Computed values

[r²SCAN] a-InGaZnO4, 9 non-hydroxyl O atoms (those within 4 Å of the defect) at interstitial H (charge +1; as a hydroxyl; nearest metals Zn at 2.5 Å, Zn at 2.5 Å, In at 2.6 Å, Zn at 2.7 Å and Ga at 3.1 Å) (remark: not checked against measurements; a learned potential made the glass; includes a lasting rearrangement of the glass; without the cell's charged background, about 0.2 eV higher per unit of positive charge): initial-state ⟨E_B(defect) − E_B(no defect)⟩ for the O 1s level of the same atoms = -0.05 eV